Calculated properties

DFT (r2SCAN) run on interstitial H near the interface of Si3N4 on Si(111), 3.1 Å into the amorphous Si3N4 from interface 2, bonded to 2 Si at charge +1, bonded to 1 Si at charge -1 (remark: one site in one model; one charge is only metastable; includes a wider rearrangement of the stack; not converged with the cell's size; its depth differs with its charge; the same calculation in HSE06 missed its lab check) finished: +1/-1 trap level above the silicon valence band edge = 1.04 eV
HSE06 on r2SCAN geometries run on amorphous In-Ga-Zn oxide (In:Ga:Zn = 3:2:1), In atom (bonded to 6 O at 2.08 to 2.54 Å), defect-free, quenched sample 8 (remark: such values missed their lab check, which had only other elements; a learned potential made the glass) finished: C_Q(¹¹⁵In) = 287 MHz
dielectric-dependent range-separated hybrid r2SCAN run on Cl adatom adsorbed above the outer S atomic plane of free-standing monolayer Janus 2H-MoSSe (remark: such values missed their lab check) finished: (1+/0) donor level above the valence band = 0.88 eV, (1+/0) donor level below the conduction band = 1.72 eV, vacuum-referenced (+1/0) charge transition level = -5.46 eV, (0/1-) acceptor level above the valence band = 1.74 eV, (0/1-) acceptor level below the conduction band = 0.85 eV, vacuum-referenced (0/-1) charge transition level = -4.59 eV
optB86b-vdW on r2SCAN geometries run on hafnium(IV) carbide in Fm-3m, substitutional antimony impurity at the carbon site (remark: not checked against measurements) finished: Sb impurity formation energy, referenced to bulk Sb and diamond = 6.09 eV
DD-PBE0 on HSE06 geometries run on aluminium nitride, substitutional magnesium impurity at the aluminum site paired with an aluminum vacancy defect, charge 0, spin 1, about Cs symmetry, nucleus: Al with 4 N at 1.83 to 1.89 Å, 1.89 Å from the atom with the most spin, mean of 2 alike (remark: the ground state is unsure; may be spin-contaminated) finished: ²⁷Al C_Q = 4.75 MHz, site spin magnetisation (Voronoi-cell integration) = 0.001 electrons
PBEsol on r2SCAN geometries run on iridium monosilicide in Pnma, vacancy-assisted platinum migration, replacing iridium, paired with an iridium vacancy, b the shortest and c the longest axis (remark: not checked against measurements; an upper bound; activation energies built on it missed their lab check) finished: migration energy along [010] = 3.15 eV, upper bound on the 3D migration barrier = 3.28 eV, peak energy of the highest impurity–vacancy exchange step, measured from the most strongly bound impurity–vacancy pair = 2.79 eV
HSE06 on r2SCAN geometries run on rearranged form of amorphous HfO2 with F, then modified (added HF: 5.0 per nm²), recoil ejection of H from the surface, kick along the outward normal to the H atom, which has 1 H-F bond to the surface and lies 2.36 Å below the highest atom, 1.19 nm² cell at 0 K (remark: not checked against measurements; a learned potential made the glass) finished: single-point removal energy of neutral H with no geometry optimization = 6.66 eV
RPBE on rescaled r2SCAN geometries run on molybdenum mononitride in Pnma, F bound to the Mo vacancy, V_Mo-trapped F, 2 Mo/3 N coordination, host N relaxed away from lattice sites, V_Mo formation counted, referenced to F2(g) and pure Mo (remark: not checked against measurements; the defect's cell may have distorted, which slightly raises its energy) finished: E_sol (no ZPE) = 0.66 eV, energy of solution corrected for zero-point vibrations using r2SCAN frequencies = 0.70 eV
DFT (r2SCAN) run on amorphous In-Ga-Zn oxide (In:Ga:Zn = 1:3:6), Ga atom (bonded to 4 O; 3.29 Å from the defect) at an O vacancy holding two H (charge +2; as one H on metal and a hydroxyl; the missing O was bonded to 1 Ga and 3 Zn; nearest metals Ga at 1.6 Å, Zn at 2.1 Å, Zn at 2.1 Å, Zn at 2.6 Å and In at 3.4 Å) (remark: such values missed their lab check; a learned potential made the glass; the sign means little, as η is near 1) finished: ⁷¹Ga quadrupolar coupling constant C_Q = -12.8 MHz, asymmetry parameter η of the electric field gradient tensor = 0.94
ωB97M-V//ωB97X-D3(BJ) run on gaseous CuF(hfac), name: fluoro(hexafluoroacetylacetonato)copper (remark: not checked against measurements) finished: ionization energy without geometry relaxation = 10.55 eV, electron affinity E(optimized neutral) − E(optimized anion) = 3.12 eV
DFT (PBEsol) run on substitutional Ru on an Si site at the coincidence interface between tetragonal WSi2(110) and Si-terminated cubic 3C-SiC(111), area per solute 0.71 nm², supercell with 4:9 surface cells, rotation angle 0.2°, in-plane strains in SiC of -1.7% and -2.5% (remark: not checked against measurements; an idealized interface, with no sites tried inside the SiC) finished: minimum segregation energy over all sites, relative to a substitutional site in bulk WSi2 (negative if bound) = -2.94 eV
DFT (r2SCAN) run on amorphous oxide of In and Ga in the atomic ratio 2:1, O atom (bonded to 2 In and 2 Ga; 3.70 Å from the defect) at an O vacancy (charge +2; the missing O was bonded to 3 In and 1 Ga; nearest metals Ga at 1.8 Å, In at 2.1 Å, In at 2.1 Å, In at 2.6 Å and Ga at 3.8 Å) (remark: not checked against measurements; a learned potential made the glass; includes a lasting rearrangement of the glass; without the cell's charged background, about 0.2 eV higher per unit of positive charge; with the core hole its sign may differ) finished: O 1s BE shift (initial state only) vs. mean O BE of the defect-free film = 0.43 eV, initial-state O 1s core-level binding energy shift relative to the same atom in the defect-free structure = 0.03 eV
rev-vdW-DF2 run on Al(N(CH3)2)2Cp adsorbed on Al/Cu-terminated η2-CuAl(001) (axes b < c < a) (remark: this method missed its lab check on binding energies; an adsorbate's ring lies on the surface, and has nearly left its metal) finished: harmonic free energy of adsorption at 10 Pa and 200 °C = -1.45 eV, harmonic free energy of adsorption at 10 Pa and 300 °C = -1.08 eV, harmonic free energy of adsorption at 10 Pa and 400 °C = -0.72 eV
DFT (r2SCAN) run on amorphous In-Ga-Zn oxide (In:Ga:Zn = 1:4:1), O atom (bonded to 1 In and 3 Ga; 3.72 Å from the defect) at interstitial H (charge -1; as a hydroxyl; nearest metals Ga at 2.5 Å, Ga at 2.5 Å, Ga at 2.7 Å, Ga at 2.9 Å and Zn at 2.9 Å) (remark: such values missed their lab check; a learned potential made the glass; metals trap two of the electrons, and in HSE06 such forms are almost never as stable as charge +1; includes a lasting rearrangement of the glass) finished: oxygen-17 quadrupolar coupling C_Q = 1.90 MHz, asymmetry parameter η of the electric field gradient tensor = 0.22
PBEsol ΔSCF on HSE06 geometries run on a-SiO2/a-InGaZnO4 stack (model 2), Zn atom (bonded to 3 O at 1.90 to 2.11 Å and 1 N at 1.96 Å; bonded to the added N; 1.3 Å into the amorphous InGaZnO4 from the interface) at an O vacancy with added N (charge +1; 2.2 Å into the amorphous InGaZnO4 from the interface) in a stack (remark: atoms' shifts narrowly missed their lab check; one small model of the interface; includes a wider rearrangement of the stack; atoms move off their sites) finished: ΔE_B(Zn 2p) relative to the same atom in the defect-free system = 0.14 eV, Zn 2p binding-energy shift excluding final-state screening, vs. the same atom with no defect = 0.32 eV, final-state component of the Zn 2p CLS vs. the same atom in the defect-free cell = -0.18 eV
HSE06 at r2SCAN's lattice run on beta-carborundum, hydrogen at an interstitial site paired with hydrogen at an interstitial site, 3C polytype, charge 0, Cs symmetry, local vibrational mode: the 3rd highest of 5, a bend or wag of H across its bond to Si finished: harmonic frequency = 1423 cm^-1
transition-state theory with Eckart tunneling on r2SCAN-D4//ωB97X-D3(BJ) run on gas-phase ligand exchange Pt(acac)2 + AlI3 → Pt(acac)I + Al(acac)I2, acac: acetylacetonate (remark: not checked against measurements; a far lower saddle may exist; overstated, as the saddle lies below the reactants; the pair may be trapped as a complex; another path may be far faster) finished: log10 of the high-pressure-limit rate constant (cm³ molecule⁻¹ s⁻¹) at 100 °C = -17.7, log10 of the high-pressure-limit rate constant (cm³ molecule⁻¹ s⁻¹) at 200 °C = -17.4, log10 of the high-pressure-limit rate constant (cm³ molecule⁻¹ s⁻¹) at 300 °C = -17.2, log10 of the high-pressure-limit rate constant (cm³ molecule⁻¹ s⁻¹) at 400 °C = -17.0
PBEsol ΔSCF on r2SCAN+rVV10 geometries run on bare Co(0001), O atom (bonded to N, and to Co of the surface) of intact adsorbed N2O, coverage 1.19 per nm² (remark: not checked against measurements; at best metastable, as a reacted form is lower) finished: O 1s BE shift (after adding the work function of the surface without adsorbates, reference: O attached to N in N2O vapor) = -6.36 eV
rev-vdW-DF2 run on elementary step CH3OH* → CH3O* + H* on (CH3)3CN-covered Mo(110) with 2.9 preadsorbed (CH3)3CN per nm², simulation cell of 1.75 nm² in the surface plane (remark: this method missed its lab check on clean surfaces' barriers) finished: forward barrier E_a,fwd, referenced to the adsorbed reactant = 0.22 eV, reverse activation energy relative to the separately adsorbed products = 1.89 eV
DFT (r2SCAN) run on gallium mononitride, substitutional aluminum impurity at the gallium site paired with a substitutional phosphorus impurity at the nitrogen site, M_tot = 1 μ_B at q = +1, M_tot = 0 μ_B at q = 0 (remark: the pair isn't bound at some charges; one charge would lose its carrier to a band; depends on the cell's size; from an extrapolated curve; such values missed their lab check) finished: Franck–Condon shift d_FC in charge state +1, from the geometry of charge state 0 = 0.21 eV, dimensionless Huang–Rhys coupling constant S for the defect relaxing in charge state +1 from its charge 0 geometry = 3.8
DFT (r2SCAN) run on α-In2Se3-structured GaInSeTe2 monolayer ordered Te-Ga-Se-In-Te from its bottom face, relaxed from a polar start, tetrahedral metal below and octahedral metal above (remark: not checked against measurements) finished: in-plane lattice parameter a = 4.183 Å, geometric thickness (between the outermost planes of atomic centers) = 6.70 Å, z of the middle anion minus the mean metal z = 0.344 Å, out-of-plane 2D polarisation (positive upwards) = -9.8 pC/m, out-of-plane electrostatic potential difference Δφ, vacuum above minus below = -1.106 V
DD-PBE0 on HSE06 geometries run on alpha-quartz SiO2 in P3221, B on Si's site next to Zr on Si's site, charge 0, spin 1/2, about C1 symmetry, nucleus: Zr with 5 O at 1.91 to 2.84 Å, part of the defect, 2.06 Å from the atom with the most spin finished: quadrupole interaction constant eQV_zz/h for zirconium-91 = 34.2 MHz, site spin magnetisation (Voronoi-cell integration) = 0.001 electrons
optB88-vdW//rev-vdW-DF2 run on surface reaction CH3OH(ads) → CH2OH(ads) + H(ads) on Ru(10-15) precovered with 1.8 ethylcyclopentadienyl groups per nm², simulation cell of 1.69 nm² in the surface plane (remark: the same calculation in rev-vdW-DF2 missed its lab check on clean surfaces' barriers; any barrier to entering the layer is left out) finished: energy of the activated complex relative to the reactant in the gas phase = -0.16 eV
ωB97M-V//ωB97X-D3(BJ) run on gas-phase ligand-exchange reaction RuH2Cl2 + AlH3 → RuH3Cl + AlH2Cl (remark: not checked against measurements; a species has a lower, rearranged form; a species is a high-lying singlet, not what would really form) finished: enthalpy change from reactants to products at 298 K = -56.9 kJ mol⁻¹, ΔG_r at 1 bar and 100 °C = -60.3 kJ mol⁻¹, ΔG_r at 1 bar and 200 °C = -61.4 kJ mol⁻¹, ΔG_r at 1 bar and 300 °C = -62.6 kJ mol⁻¹, ΔG_r at 1 bar and 400 °C = -63.8 kJ mol⁻¹